Crystal; Space group; Method; Mean atomic volume [Å³ per atom]
HgCd₃Se₄; #8; PET-OMAD-S (machine-learned potential); 28.3
trisodium bismuthide; #165; DFT (r2SCAN); 30.7
Zn₅AuPd₄; #123; DFT (r2SCAN); 14.3
PtLaGeN; #129; PET-OMat-S (machine-learned potential); 17.8